Calculations on the (110) facet of Ta3Cr (P4/mmm) (t_film = 8.9 Å) with hybrid DFT (HSE06) (remark: doubtful: it includes the strain energy of another functional's geometry) yield a surface energy σ of 2.71 J m-2.

Calculations on a neutral Mn vacancy in ZrMnPt2 (P4/mmm) (32-atom cell) with DFT-PBEsol yield a density of states within about 0.4 eV of the Fermi energy of 0.578 states/eV per atom, a degree of spin polarisation around EF of -68.08 %, a total spin magnetic moment of the cell of 19.9 Bohr magnetons and a largest local spin magnetic moment μ_spin of 3.451 Bohr magnetons.